- BaCdPt2Ga (I-4m2): DFT (r2SCAN) density of states within about 0.2 eV of the Fermi level 0.464 states/eV per atom
- CsYIn2I4Br2 (P1), -1% uniaxial strain along [001]: DFT (PBEsol) volume 44.2 Å³/atom
- ZrPt2Ni (P4/mmm): hybrid DFT (HSE06) density of states within about 0.2 eV of the Fermi level 0.182 states/eV per atom, mean Fermi velocity 3.494 10⁵ m/s, shear modulus (Hill average) 110.4 GPa, Young's modulus (Hill average) 284.4 GPa, elastic constant C11 346.6 GPa, elastic constant C12 162.2 GPa
- ZrTiSe4 (P2/m), +3% biaxial strain in the (100) plane: r²SCAN+D3(BJ) lowest optical phonon at the zone centre (negative if imaginary) -40.93 cm⁻¹
- Ge3C (R-3m): HSEsol density of states within about 0.2 eV of the Fermi level 0.061 states/eV per atom
- Pb5SeTe4 (C2/m): DFT (r2SCAN) (remark: doubtful) mean electron effective mass 0.16 m_e
- NiPt3Si8 (Pm-3m): MS-B86bl computed band gap 0.00 eV
- Au3In2Sn (R32): DFT (PBEsol) density of states within about 0.2 eV of the Fermi level 0.391 states/eV per atom, elastic constant C11 73.26 GPa, elastic constant C12 81.95 GPa, elastic constant C13 80.72 GPa, elastic constant C33 113.5 GPa, elastic constant C44 -5.59 GPa
- ScInGa2N4 (P3m1), at 1.5 GPa: DFT (PBEsol) (remark: without LO-TO splitting) highest zone-center phonon frequency 685 cm-1
- YScAg2 (Fm-3m): hybrid DFT (HSE06) (remark: without LO-TO splitting) highest zone-center phonon frequency 182 cm-1
- CaPd2Sn (R-3m), +4.5% uniaxial strain along [1-100]: DFT (r2SCAN) lowest optical phonon at the zone centre (negative if imaginary) 69.74 cm⁻¹
- Al5P2As2Sb (R3m), at 3 GPa: hybrid DFT (HSE06) computed band gap 0.79 eV
- LiCdTeI (R3m): DFT (r2SCAN) mean electron effective mass 0.16 m_e
- ZrAgAl (P-6m2), -1.5% uniaxial strain along [0001]: BLYP lowest optical phonon at the zone centre (negative if imaginary) 101.8 cm⁻¹
- RbK2P (Fm-3m): BEEF-vdW (remark: doubtful) hole mass (harmonic mean over directions) 1.332 m_e
- Sr2P2O7 (C2/m): r²SCAN+D4 (remark: doubtful) hole mass (harmonic mean over directions) 2.723 m_e
- ScGaAu2O6 (P2/m): MACE-MPA-0 (machine-learned potential) transverse speed of sound in a polycrystal 2.420 km/s, elastic Debye temperature 344.5 K
- Mo2GaC (R3m): rev-vdW-DF2 formation energy -0.16 eV/atom
- Ti3S4Se2 (P3m1): r²SCAN+rVV10 (remark: without LO-TO splitting) highest zone-center phonon frequency 387 cm-1
- Mg3RhGa2 (Immm), -1% uniaxial strain along [100]: DFT (PBEsol) volume 17.7 Å³/atom
- Ba2AgAs (R3m): hybrid DFT (HSE06) computed band gap 1.12 eV
- Pb2CdSn2S5 (R-3m): r²SCAN+SOC formation energy -0.52 eV/atom
- Mo8CrW (P-1): PET-OMat-S (machine-learned potential) lowest optical phonon at the zone centre (negative if imaginary) 125.2 cm⁻¹
- Ba6SiGeO2 (Imm2), at 2 GPa: HISS computed band gap 0.35 eV
- Ba2Er2O5 (C2/m), +0.75% biaxial strain in the (010) plane: r²SCANh largest spin moment on one atom 2.962 μB
- MgTi2Au3 (P4/mmm): DFT (PBEsol) volume 16.7 Å³/atom
- CaHfNi2 (P4/mmm): DFT (PBEsol) lowest optical phonon at the zone centre (negative if imaginary) 94.53 cm⁻¹, resistivity from phonons at 300 K (in the basal plane) 11.20 μΩ cm, resistivity from phonons at 300 K (along c) 19.45 μΩ cm, electron-phonon coupling constant λ 0.233, electrons' mean free path at 300 K 9.679 nm
- HgCd2Te3 (Pmn21): DFT (PBEsol) (remark: without LO-TO splitting) highest zone-center phonon frequency 152 cm-1
- Hf3S2Se2Te2 (P3m1): r²SCAN+rVV10 lowest optical phonon at the zone centre (negative if imaginary) 16.68 cm⁻¹
- Cd2AuZn3 (R-3m): MACE-MPA-0 (machine-learned potential) (remark: without LO-TO splitting) highest zone-center phonon frequency 248 cm-1
- Ni2AgGe (P4/mmm): DFT (PBEsol) formation energy -0.02 eV/atom
- TiAg2 (Cmcm): PBEsol+SOC (remark: not the ground state) density of states within about 0.2 eV of the Fermi level 0.522 states/eV per atom, largest spin moment on one atom 0.495 μB, largest orbital moment on one atom, in size 0.004 μB